We ran SevenNet-l3i5 (machine-learned potential) on Ta at the Sn position in D019 SnTi3 (P63/mmc) (substitution level 1/6) and found that its ΔE_sub is 1.5 eV.

When a neutral As vacancy in LiBeAs (P63mc) (72-atom cell) is calculated with r2SCAN meta-GGA, the total spin magnetic moment of the cell is 1 Bohr magnetons and the largest local magnetic moment (spin contribution) is 0.217 Bohr magnetons.

We ran PET-OMat-S (machine-learned potential) on PbCdSn2Te2Se2 (Pmmm) and found that its maximum zone-centre vibrational frequency of the computational cell is 129.3 cm⁻¹.

When neutral Sc on the In site (4-fold site) in ScIn2S4 (scandium indium sulfide) (Imma) (28 atoms per supercell, pure elements as reference) is calculated with DFT-LDA (remark: doubtful: it includes the strain energy of another functional's geometry), the ΔE_f is -2.7 eV.

We ran r2SCAN+SOC on Zr at the Ti position in Ti-Mo-Al compound TiMo2Al8 (Cm) (substitution level 1/5) (remark: doubtful: it includes the strain energy of another functional's geometry) and found that its ΔE_sub is 0.2 eV.

When the (100) surface of GaSb (I-4m2) (5.5 Å film) is calculated with HSE06 hybrid DFT (remark: doubtful), the near-Fermi-level density of states (DOS, window half-width ≈ 0.2 eV) is 0.277 states/eV per atom.

We ran r2SCAN meta-GGA on neutral As on the Sb site (next to 1 Al and 3 Ga) in ordered Ga0.5Al0.5As0.5Sb0.5 (R3m) (32 atoms per supercell, pure elements as reference) and found that its ΔE_f is -0.5 eV.

We ran AM05 on Au (Fm-3m) and found that its near-Fermi-level density of states (DOS, window half-width ≈ 0.4 eV) is 0.290 states/eV per atom.

When Na3Ba3Sb2Bi (P-62m) is calculated with r2SCAN meta-GGA, the harmonic mean of the directional hole effective masses is 0.283 mₑ.

We ran MACE-MPA-0 (machine-learned potential) on a neutral Ge vacancy defect in LaPdZnGe2 (lanthanum palladium zinc germanide) (I-4m2) (25 atoms per supercell, pure elements as reference) and found that its ΔE_f is 1.2 eV.

When Zn at the Ag position in Pt-Ag compound PtAg3 (Pm-3m) (substitution level 1/24) is calculated with vdW-DF-cx, the near-Fermi-level density of states (DOS, window half-width ≈ 0.4 eV) is 0.293 states/eV per atom.

When the (001) surface of GeSi2 (I41/amd) (12.4 Å thick hydrogen-passivated film) is calculated with HSE12s, the calculated bandgap energy is 1.5 eV.

We ran SCAN+rVV10 on a neutral Zr vacancy defect in Hf-Zr-Mo-Rh compound HfZrMoRh (F-43m) (cell size N_atoms = 32) and found that its near-Fermi-level density of states (DOS, window half-width ≈ 0.4 eV) is 0.875 states/eV per atom.

When a neutral Te vacancy defect (next to 3 Ba, 2 Ca and 1 Y) in Ba2CaYTe4 (barium calcium yttrium telluride) (P2/m) (32 atoms per supercell, pure elements as reference) is calculated with DFT (PBEsol), the ΔE_f is 4.1 eV.

When neutral Pt on the La site in Mg-La-Pt compound Mg2LaPt2 (P4/mmm) (30 atoms per supercell, pure elements as reference) is calculated with PET-OMat-S (machine-learned potential), the ΔE_f is 2.2 eV.

We ran DFT (PBEsol) on PbFe2SnO6 (lead iron tin oxide) (Pmn21) (remark: not the ground state) and found that its near-Fermi-level density of states (DOS, window half-width ≈ 0.4 eV) is 0.568 states/eV per atom, its spin polarisation near the Fermi level is -54.08 % and its largest local magnetic moment (spin contribution) is 2.942 Bohr magnetons.

We ran r2SCAN meta-GGA on a neutral I vacancy defect (site 1 of 3) in La6Ge3I5 (P-1) (cell size N_atoms = 28) and found that its near-Fermi-level density of states (DOS, window half-width ≈ 0.4 eV) is 0.362 states/eV per atom.

We ran TM on the Fe-Co-Rh compound Fe5CoRh2 (I4/mmm) and found that its calculated bandgap energy is 0.0 eV.

When Bi at the Sb position (site 3 of 3) in In6P2AsSb3 (Pm) (substitution level 1/6) is calculated with r2SCAN meta-GGA, the unit-cell parameter a is 7.712 angstrom, the b-axis lattice constant is 4.437 angstrom, the lattice parameter c is 10.88 angstrom, the avg. dopant–NN distance (4 neighbors) is 2.852 angstrom and the ΔV/V (per-atom volumes) is 0.749 %.

When the Nb-W-Mo compound Nb2WMo8 (C2/m) is calculated with r2SCAN meta-GGA, the unit-cell parameter a is 16.23 angstrom, the b-axis lattice constant is 3.169 angstrom, the lattice parameter c is 7.113 angstrom, the density ρ is 10.70 g/cm3, the mean NN distance is 2.718 angstrom and the conventional unit cell angle β is 105.3 deg.

We ran r2SCAN+SOC on Ge13C (I-4m2) and found that its near-Fermi-level density of states (DOS, window half-width ≈ 0.4 eV) is 0.071 states/eV per atom.

When As at the Te position (site 1 of 2) in ordered PtS0.25Se1.25Te0.5 (P3m1) (substitution level 1/6) is calculated with rVV10, the near-Fermi-level density of states (DOS, window half-width ≈ 0.4 eV) is 0.331 states/eV per atom.

We ran rev-vdW-DF2 on the Ta-Pd-Pt compound Ta8PdPt (P-1) and found that its near-Fermi-level density of states (DOS, window half-width ≈ 0.4 eV) is 0.819 states/eV per atom.

We ran DFT-LDA on the (100) surface of Pu-Al compound PuAl4 (Imma) (slab thickness = 8.8 Å) (remark: not the ground state) and found that its near-Fermi-level density of states (DOS, window half-width ≈ 0.2 eV) is 1.867 states/eV per atom, its spin polarisation near the Fermi level is 68.53 % and its largest local magnetic moment (spin contribution) is 5.067 Bohr magnetons.

We ran N12-SX on Ta at the Nb position in Ba4Nb2O9 (barium niobium oxide) (P63/m) (substitution level 1/4) and found that its calculated widest band gap in the vicinity of the Fermi level is 5.349 eV and its calculated ε(lowest unoccupied) − ε(highest occupied) is 5.349 eV.

When Pd at the Ru position in Zr-Ru-Rh compound Zr3RuRh2 (P4/mmm) (substitution level 1/4) is calculated with DFT (PBEsol), the near-Fermi-level density of states (DOS, window half-width ≈ 0.4 eV) is 0.847 states/eV per atom.

When the Ti-Re-Pd-Cu compound Ti3RePd10Cu2 (Pmmm) is calculated with BEEF-vdW, the magnetization M is 0.3 μB per atom.

When the (10-10) surface of MgCu5 (R32) (5.2 Å film) is calculated with BEEF-vdW (remark: doubtful: it includes the strain energy of another functional's geometry), the specific surface energy is 1.3 J/m2.

When the Ti-Ru-Ag-Al compound TiRuAgAl (I-4m2) is calculated with DFT (PBEsol), the minimum optical phonon frequency ω_min at the Γ point (imaginary modes negative) is 117.0 cm⁻¹.

We ran r2SCAN meta-GGA on a neutral La vacancy defect (13-fold site) in La4Ni3Sb8 (lanthanum nickel antimonide) (P-4m2) (30 atoms per supercell, pure elements as reference) and found that its ΔE_f is 4.5 eV.

We ran r2SCAN+rVV10 on a neutral N vacancy defect (site 5 of 6) in Zr4TiNbN6 (zirconium titanium niobium nitride) (P3m1) (cell size N_atoms = 48) and found that its near-Fermi-level density of states (DOS, window half-width ≈ 0.4 eV) is 0.364 states/eV per atom.

When the (110) surface of LaScPd2 (P4/mmm) (7.2 Å film) is calculated with r2SCAN+SOC, the near-Fermi-level density of states (DOS, window half-width ≈ 0.2 eV) is 0.691 states/eV per atom.